Computed values

We ran DFT (PBEsol) on Zn3SeTeS in Cc and found that its CBM effective mass is 0.11 mₑ.

We ran DFT-LDA on MgCd2ZnS2O2 in Pm and found that its CBM effective mass is 0.16 mₑ.

When MgAg2SnS4 in P-42m is calculated with DFT (PBEsol), the CBM effective mass is 0.12 mₑ.

We ran r2SCAN meta-GGA on Al6As5Sb in P-4m2 (remark: doubtful) and found that its CBM effective mass is 0.30 mₑ.

When PdCaBaO4 in P2/m is calculated with DFT (PBEsol), the CBM effective mass is 1.77 mₑ.

We ran r2SCAN meta-GGA on AgBa2As in Fm-3m and found that its CBM effective mass is 0.15 mₑ.

We ran rVV10 on Li2H6SO3 in Amm2 and found that its CBM effective mass is 0.42 mₑ.

When SrBaAg2Sb2 in P-4m2 is calculated with DFT-LDA, the CBM effective mass is 0.07 mₑ.

When lithium zinc phosphide (LiZnP) in P4/nmm is calculated with mBJ, the CBM effective mass is 0.58 mₑ.

When In2TlCsCl4 in P2/m is calculated with TASK, the CBM effective mass is 0.52 mₑ.

When MgIn2SnN4 in I-42m is calculated with DFT (PBEsol), the CBM effective mass is 0.05 mₑ.

We ran N12-SX on SnZnAu2S4 in I-42m and found that its CBM effective mass is 0.08 mₑ.

We ran MS-PBEl on YTeH in P-6m2 (remark: doubtful) and found that its CBM effective mass is 0.35 mₑ.

When In4PAsSb2 in I-4 is calculated with r2SCAN meta-GGA (remark: doubtful: the gap is so narrow that the bands may be inverted), the CBM effective mass is 0.02 mₑ.

We ran r2SCAN meta-GGA on BeCd2ZnTe4 in R3m and found that its CBM effective mass is 0.13 mₑ.

When GaAgCl3Br in P1 is calculated with r2SCAN meta-GGA, the CBM effective mass is 0.47 mₑ.

When Nb2TiBaO8 in P-3m1 is calculated with DFT (PBEsol), the CBM effective mass is 1.16 mₑ.

We ran TASK on GaFrO2 in I-42d and found that its CBM effective mass is 0.33 mₑ.

When Mg2K2PAs in P4mm is calculated with DFT (PBEsol), the CBM effective mass is 0.17 mₑ.

When GaIn3ScN5 in R3m is calculated with r2SCAN meta-GGA, the CBM effective mass is 0.13 mₑ.

When Hg2Mg2SSeTe2 in Cmm2 is calculated with DFT (PBEsol), the CBM effective mass is 0.07 mₑ.

We ran AK13 on AlZnSbTe in R3m and found that its CBM effective mass is 0.21 mₑ.

When In2NaBr3 in Immm is calculated with r2SCAN meta-GGA, the CBM effective mass is 0.44 mₑ.

We ran AM05+U on Zn2SiO4 in I-42m and found that its CBM effective mass is 0.38 mₑ.

We ran mBEEF on CdMgSi2Sb2As2 in C2 and found that its CBM effective mass is 0.12 mₑ.

When Al2Be2Si2P3N3 in P1 is calculated with optPBE-vdW, the CBM effective mass is 0.51 mₑ.

When ScSb3STe5 in R3m is calculated with r2SCAN+rVV10, the CBM effective mass is 0.21 mₑ.

When PdSr2H4 in I4/mmm is calculated with LAK, the CBM effective mass is 0.46 mₑ.

When ThAgLiTl2O4 in Cm is calculated with mTASK (remark: doubtful), the CBM effective mass is 1.15 mₑ.

We ran r2SCAN meta-GGA on GaYN2 in P2/m and found that its CBM effective mass is 0.16 mₑ.

When SrAlGaGe2O8 in P3 is calculated with AK13, the CBM effective mass is 0.64 mₑ.

We ran optPBE-vdW on K3RbSe2 in P-4m2 and found that its CBM effective mass is 0.32 mₑ.